## bulk ZnSe (F-43m) in which As substitutes for 6.25% of the Se (N_As = 1.4×10²¹ cm⁻³), without spin-orbit coupling, periodic arrangement of neutral dopant atoms, undoped bulk r2SCAN cell dimensions
LAK on r²SCAN geometries results
remark: not checked against measurements
number of free holes per dopant: 1

## cubic BN (F-43m) doped with Mg on 6.25% of the B sites (5.3×10²¹ cm⁻³), without spin-orbit coupling, periodic arrangement of neutral dopant atoms, undoped bulk r2SCAN cell dimensions
HSE06 on r²SCAN geometries results
remark: not checked against measurements
number of free holes per dopant: 1
calculated band gap of the undoped host: 5.787 eV

## P-doped CdTe (F-43m, 9.0×10²⁰ cm⁻³, 6.25% of Te sites substituted), non-SOC calculation, ordered array of charge-neutral dopants, undoped r2SCAN+rVV10 cell parameters
LAK on r²SCAN geometries results
remark: not checked against measurements
number of free holes per dopant: 1

## Cd-doped GaSb (F-43m, 5.5×10²⁰ cm⁻³, 3.12% of Ga sites substituted), non-SOC calculation, ordered array of charge-neutral dopants, undoped r2SCAN+rVV10 cell parameters
TASK on r²SCAN geometries results
remark: not checked against measurements
number of free holes per dopant: 1

## antimony-doped 2H-MoTe<sub>2</sub> (P63/mmc) at a doping concentration of 1.6×10²¹ cm⁻³ (6.25% of Te sites), bulk layered compound, periodic impurities in the neutral charge state, lattice vectors from r2SCAN+rVV10 before doping, SOC off
TASK on r²SCAN+rVV10 geometries results
remark: not checked against measurements; one dopant per cell can't show mixed charge states
number of free holes per dopant: 1

## BAs (F-43m) with Ge on 1.56% of the As sites (5.7×10²⁰ cm⁻³), periodic array of neutral dopants, at the undoped r2SCAN lattice, no spin-orbit coupling
HSE06 on r²SCAN geometries results
remark: not checked against measurements
number of free holes per dopant: 1
calculated band gap of the undoped host: 1.826 eV

## Mg-substituted InAlP<sub>2</sub> (P-4m2, 12.5% of the In sublattice, dopant concentration 1.4×10²¹ cm⁻³), ordered alloy, periodic dopants in charge state q = 0, undoped lattice parameters from r2SCAN, w/o SOC
LAK on r²SCAN geometries results
remark: not checked against measurements
number of free holes per dopant: 1

## Be-doped GaAlAs<sub>2</sub> (P-4m2, 6.25% of Ga sites substituted, 6.8×10²⁰ cm⁻³), ordered alloy, periodic dopants in charge state q = 0, undoped lattice parameters from r2SCAN, w/o SOC
LAK on r²SCAN geometries results
remark: not checked against measurements
number of free holes per dopant: 1

## N-doped ZnTe (F-43m, 2.8×10²⁰ cm⁻³, 1.56% of Te sites substituted), non-SOC calculation, ordered array of charge-neutral dopants, undoped r2SCAN+rVV10 cell parameters
r2SCAN results
remark: not checked against measurements
number of free holes per dopant: 1

## GaP (F-43m) with Cd on 6.25% of the Ga sites (1.5×10²¹ cm⁻³), periodic array of neutral dopants, at the undoped r2SCAN lattice, no spin-orbit coupling
LAK on r²SCAN geometries results
remark: not checked against measurements
number of free holes per dopant: 1

## InAlP<sub>2</sub>:C (space group P-4m2) with C substituting 1.56% of P, [C_P] = 3.4×10²⁰ cm⁻³, ordered alloy, periodic dopants in charge state q = 0, undoped lattice parameters from r2SCAN, w/o SOC
TASK on r²SCAN geometries results
remark: not checked against measurements
number of free holes per dopant: 1

## Tl-doped Si<sub>3</sub>Ge (P-4m2, 6.25% of Ge sites substituted, 7.5×10²⁰ cm⁻³), ordered alloy, periodic dopants in charge state q = 0, undoped lattice parameters from r2SCAN, w/o SOC
HSE06 on r²SCAN geometries results
remark: not checked against measurements
number of free holes per dopant: 1
calculated band gap of the undoped host: 0.908 eV

## BP (F-43m) with Ge on 6.25% of the P sites (2.7×10²¹ cm⁻³), periodic array of neutral dopants, at the undoped r2SCAN lattice, no spin-orbit coupling
TASK on r²SCAN geometries results
remark: not checked against measurements
number of free holes per dopant: 1

## Zn-doped GaAlAs<sub>2</sub> (P-4m2, 3.12% of Al sites substituted, 3.4×10²⁰ cm⁻³), ordered alloy, periodic dopants in charge state q = 0, undoped lattice parameters from r2SCAN, w/o SOC
LAK on r²SCAN geometries results
remark: not checked against measurements
number of free holes per dopant: 1

## Zn-doped AlAs (F-43m, 6.8×10²⁰ cm⁻³, 3.12% of Al sites substituted), without spin-orbit coupling, periodic arrangement of neutral dopant atoms, undoped bulk r2SCAN cell dimensions
r2SCAN results
remark: not checked against measurements
number of free holes per dopant: 1

## Si-doped AlAs (F-43m, 6.8×10²⁰ cm⁻³, 3.12% of As sites substituted), without spin-orbit coupling, periodic arrangement of neutral dopant atoms, undoped bulk r2SCAN cell dimensions
HSE06 on r²SCAN geometries results
remark: not checked against measurements
number of free holes per dopant: 1
calculated band gap of the undoped host: 2.086 eV

## 2H-phase MoTe<sub>2</sub> (P63/mmc) with 2% Nb-for-Mo substitution (dopant concentration 2.6×10²⁰ cm⁻³), bulk layered compound, periodic impurities in the neutral charge state, lattice vectors from r2SCAN+rVV10 before doping, SOC off
TASK on r²SCAN+rVV10 geometries results
remark: not checked against measurements
number of free holes per dopant: 1

## GaSb (F-43m) with Ge on 6.25% of the Sb sites (1.1×10²¹ cm⁻³), periodic array of neutral dopants, at the undoped r2SCAN+rVV10 lattice, no spin-orbit coupling
LAK on r²SCAN geometries results
remark: not checked against measurements
number of free holes per dopant: 1